Computed values

crystal, theory, remark, result
"lanthanum aluminum hafnium oxynitride glass (Al/(La+Al+Hf) = 0.28, Hf/(La+Al+Hf) = 0.25, N/(N+O) = 0.44)", r2SCAN+rVV10, a learned potential made the glass, density (d) 6.502 g/cm3; E 101 GPa; average number of nearest neighbors per cation 5.48; average bond distance 2.285 angstrom; ΔEf -2.64 eV per atom
Ge0.14Se0.86 glass, r2SCAN+rVV10, a learned potential made the glass, density (d) 4.182 g/cm3; E 12.5 GPa; average coordination number Z 2.28; average bond distance 2.370 angstrom; ΔEf -0.0363 eV per atom
Al0.58Si0.25Ti0.11La0.06O1.68 glass, r2SCAN+rVV10, a learned potential made the glass, density (d) 3.273 g/cm3; E 115 GPa; average number of nearest neighbors per cation 4.73; average bond distance 1.857 angstrom; ΔEf -3.18 eV per atom
Bi0.21La0.19W0.11Te0.49O1.91 glass, r2SCAN+rVV10, a learned potential made the glass, density (d) 6.359 g/cm3; E 45.3 GPa; average number of nearest neighbors per cation 5.04; average bond distance 2.193 angstrom; ΔEf -1.83 eV per atom
Sb0.05Te0.62Se0.33 glass, r2SCAN+rVV10, a learned potential made the glass, density (d) 5.437 g/cm3; E 18.5 GPa; average coordination number Z 2.25; ΔEf 0.0768 eV per atom
Ge0.05Si0.26Se0.56S0.13 glass, r2SCAN+rVV10, a learned potential made the glass, density (d) 3.210 g/cm3; E 14.2 GPa; average coordination number Z 2.61; average bond distance 2.276 angstrom; ΔEf -0.378 eV per atom
Ti0.52Ba0.25Zr0.15Hf0.08O1.75 glass, r2SCAN+rVV10, a learned potential made the glass, density (d) 4.970 g/cm3; E 88.0 GPa; average number of nearest neighbors per cation 6.31; average bond distance 2.258 angstrom; ΔEf -3.45 eV per atom
Si0.64B0.24Al0.07Ti0.05O1.845 glass, r2SCAN+rVV10, a learned potential made the glass, density (d) 2.228 g/cm3; E 56.8 GPa; average number of nearest neighbors per cation 3.78; average bond distance 1.589 angstrom; ΔEf -2.90 eV per atom
glassy Fe0.64Nb0.1B0.26, r²SCAN, a learned potential made the glass, density (d) 7.372 g/cm3; average coordination number Z 11.9; average bond distance 2.480 angstrom; ΔEf -0.0151 eV per atom
Ge0.18Te0.71S0.11 glass, r2SCAN+rVV10, a learned potential made the glass, density (d) 5.189 g/cm3; E 19.7 GPa; average coordination number Z 2.49; average bond distance 2.651 angstrom; ΔEf 0.0310 eV per atom
amorphous Al72Zn12B11Ba5 oxide, r2SCAN+rVV10, a learned potential made the glass, density (d) 3.469 g/cm3; E 118 GPa; average number of nearest neighbors per cation 4.50; average bond distance 1.890 angstrom; ΔEf -2.98 eV per atom
amorphous B69Ca21Si10 oxide, r2SCAN+rVV10, a learned potential made the glass, density (d) 2.362 g/cm3; E 51.5 GPa; average number of nearest neighbors per cation 3.98; average bond distance 1.769 angstrom; ΔEf -2.77 eV per atom
Zn0.8Sn0.2Ox glass, r2SCAN+rVV10, a learned potential made the glass, density (d) 5.867 g/cm3; E 99.0 GPa; average number of nearest neighbors per cation 4.51; average bond distance 2.004 angstrom; ΔEf -1.61 eV per atom
"yttrium silicon zirconium oxynitride glass (Si/(Y+Si+Zr) = 0.39, Zr/(Y+Si+Zr) = 0.14, N/(N+O) = 0.05)", r2SCAN+rVV10, a learned potential made the glass, density (d) 4.245 g/cm3; E 97.0 GPa; average number of nearest neighbors per cation 5.50; average bond distance 2.097 angstrom; ΔEf -3.39 eV per atom
Ge0.18Sb0.06Se0.76 glass, r2SCAN+rVV10, a learned potential made the glass, density (d) 4.341 g/cm3; E 14.6 GPa; average coordination number Z 2.43; average bond distance 2.414 angstrom; ΔEf -0.116 eV per atom
amorphous Co65Nb20Fe15, r²SCAN, a learned potential made the glass, density (d) 8.715 g/cm3; average coordination number Z 12.5; average bond distance 2.610 angstrom; ΔEf 0.0747 eV per atom
"silicon aluminum zirconium oxynitride glass (Al/(Si+Al+Zr) = 0.3, Zr/(Si+Al+Zr) = 0.11, N/(N+O) = 0.34)", r2SCAN+rVV10, a learned potential made the glass, density (d) 3.172 g/cm3; E 149 GPa; average number of nearest neighbors per cation 4.31; average bond distance 1.799 angstrom; ΔEf -2.38 eV per atom
Si0.58La0.28Y0.14O1.79 glass, a learned potential, -, mass per unit volume 3.953 g/cm3; number density 69.03 atoms/nm³; coordination number averaged over all cations 5.256
"zirconium hafnium aluminum oxynitride glass (Hf/(Zr+Hf+Al) = 0.32, Al/(Zr+Hf+Al) = 0.28, N/(N+O) = 0.17)", r2SCAN+rVV10, a learned potential made the glass, density (d) 6.456 g/cm3; E 151 GPa; average number of nearest neighbors per cation 5.76; average bond distance 2.067 angstrom; ΔEf -3.19 eV per atom
"silicon aluminum zirconium oxynitride glass (Al/(Si+Al+Zr) = 0.12, Zr/(Si+Al+Zr) = 0.09, N/(N+O) = 0.66)", r2SCAN+rVV10, a learned potential made the glass, density (d) 3.198 g/cm3; E 191 GPa; average number of nearest neighbors per cation 4.21; average bond distance 1.791 angstrom; ΔEf -1.72 eV per atom
amorphous Al79Ti13Zr8 oxide, r2SCAN+rVV10, a learned potential made the glass, density (d) 3.489 g/cm3; E 157 GPa; average number of nearest neighbors per cation 4.88; average bond distance 1.862 angstrom; ΔEf -3.27 eV per atom
glassy Fe0.4Co0.35Zr0.16Mo0.09, r²SCAN, a learned potential made the glass, density (d) 8.102 g/cm3; average coordination number Z 12.5; average bond distance 2.690 angstrom; ΔEf 0.0683 eV per atom
Ti0.75Ge0.15Al0.1O1.95 glass, r2SCAN+rVV10, a learned potential made the glass, density (d) 3.905 g/cm3; E 109 GPa; average number of nearest neighbors per cation 5.23; average bond distance 1.906 angstrom; ΔEf -3.04 eV per atom
a-(Al₂O₃)₀.₅₃₈(HfO₂)₀.₄₆₂, r2SCAN+rVV10, a learned potential made the glass, density (d) 5.486 g/cm3; E 153 GPa; average number of nearest neighbors per cation 5.11; average bond distance 1.920 angstrom; ΔEf -3.38 eV per atom